DFT results

crystal  system  method  remark  result
rutile GeO2  substitutional Cd on the Ge site (CdGe), charge -2, atom: Ge with 6 O at 1.80 to 1.94 Å, 2.9 Å from the defect  PBEsol ΔSCF on r2SCAN geometries  such values missed their lab check  core-level Ge 2p binding-energy shift (relative to the perfect crystal) -0.92 eV
diamond (C)  Li on a lattice site (LiC), spin-3/2 defect with charge 0 in a roughly C_3v configuration  HSE06  -  net spin on all the C atoms 2.68 electrons; net spin on all the Li atoms 0.32 electrons